Calculated properties

When a random distribution of Si on the Ti sublattice of orthorhombic titanium disilicide (space group #63) (12.1 per 100 lattice sites, or 36% of the Ti sites) is calculated with DFT (PBEsol) (remark: the lattice partly rebuilt itself on relaxing; not fully relaxed), the root mean square deviation (RMSD) of atomic positions from the lattice sites is 0.54 Å and the largest principal strain against the perfect crystal at equal volume (in any cell, uncertain by up to 2 points) is 1.8 %.
We ran DFT (PBEsol) on randomly placed Cu atoms on Ru sites in RuAl (space group Pm-3m) (11.8 per 100 lattice sites, or 24% of the Ru sites) and found that its root mean square deviation (RMSD) of atomic positions from the lattice sites is 0.07 Å and its largest principal strain against the perfect crystal at equal volume (in any cell, uncertain by up to 2 points) is 0.5 %.